Task: estimate the r2SCAN result for rhombohedral Pd2HfY (R-3m).
Answer: electric field gradient Vzz at Y -7.77 ×10²¹ V/m², EFG asymmetry (Y) 0.00, electric field gradient Vzz at Hf 36.0 ×10²¹ V/m², EFG asymmetry (Hf) 0.00, abs(CQ) for Hf 2936 MHz and position of the highest-frequency peak in the hafnium NQR spectrum 629 MHz

Task: estimate the r2SCAN result for BiSc5Se4 (Immm).
Answer: ρλ along the worst axis 22.4 ×10⁻¹⁶ Ω m²

Q: What does r2SCAN+U+rVV10 shifted to the HSE06 gap give for triclinic VLiCl4 (P-1)?
A: The calculated blueshift of the absorption onset from the bandgap is 0.08 eV, the direct-transition absorption onset at α = 10 × 10⁴ cm⁻¹ is 3.73 eV, the direct-transition absorption coefficient α(589 nm) is 0.00 per μm and the ideal solar cell efficiency for a 0.5 μm thick absorber with direct absorption only is 4.7 %.

Task: estimate the r2SCAN result for SrNi4B4 (P42/n).
Answer: spectral extent of optical hyperbolicity 0.00 eV and interband ε2 averaged over 800–2500 nm 33

Q: What does r2SCAN+rVV10 give for CuInTeS (I212121)?
A: The me* (DOS) is 0.058 mₑ, the 300 K effective density of conduction-band states NC is 3.5e+17 cm⁻³, the energy offset of the second conduction band from the first is 1.36 eV, the mh is 0.68 mₑ, the hole density-of-states effective mass is 1.0 mₑ and the effective density of states at the valence band edge at 300 K is 2.6e+19 cm⁻³.

Task: estimate the r2SCAN+rVV10 result for C4H12O3Si (P21/c).
Answer: ΔE(VB1–VB2) 0.00 eV

Q: What does r2SCAN give for cubic AlRuFeTi (F-43m)?
A: The shortest Fe–Al bond length is 2.59 Å, the shortest Ti–Fe bond length is 2.59 Å and the shortest Ti–Ru bond length is 2.59 Å.

Task: estimate the r2SCAN+rVV10 result for monoclinic Au2K3RbSb2 (Pm).
Answer: energy above the convex hull 3 meV per atom, cohesive energy per atom 2.68 eV/atom, density 5.16 g/cm³ and formation energy with SOC -0.571 eV/atom